DFT results

otherwise H-covered Si(110), band of the antisymmetric B-H stretch of BH2 bonded to two Ge (one mode per cell) at the reacting site after the step B2H6(g) → BH3* + BH3(g) (at two bonded surface atoms (bare Ge and bare Ge)), 1.3 nm² cell by rev-vdW-DF2 (remark: not checked against measurements; the product may have lower forms) => IR intensity per cell from the dynamic dipole normal to the surface 2.0 km/mol
α-cristobalite SiO2(101) slab bearing 4.9 single silanols (≡Si-OH) per square nanometer of surface, band of the Mo-O stretch of O bonded to Mo (one mode per cell) at the reacting site before the step O-MoOCl3* + H2O → O-MoOCl2(OH)* + HCl (earlier: MoOCl4 binds at O-H and loses Cl as HCl), cell covering 1.6 square nanometres by r2SCAN+rVV10 (remark: not checked against measurements) => IR intensity per cell from the dynamic dipole normal to the surface 11 km/mol
bare Ru(0001), band of the torsion of CH3 bonded to three Ru (mixed with the rock of CH3 bonded to three Ru; one mode per cell) at the reacting site after the step InMe3 → InMe2* + Me*, 1.0 nm² cell by rev-vdW-DF2 (remark: not checked against measurements; the product may have lower forms) => IR intensity per cell from the dynamic dipole normal to the surface 0.0 km/mol
hydroxylated α-Al2O3(0001), with 15.3 bridging OH per nm², band of the bend of OH bonded to two Al (the 4th highest in wavenumber of 4 such; one mode per cell) at the reacting site after the step O-H* + MoCl5 → O-MoCl4* + HCl, 1.4 nm² cell by rev-vdW-DF2 (remark: not checked against measurements; the product may have lower forms) => IR intensity per cell from the dynamic dipole normal to the surface 20 km/mol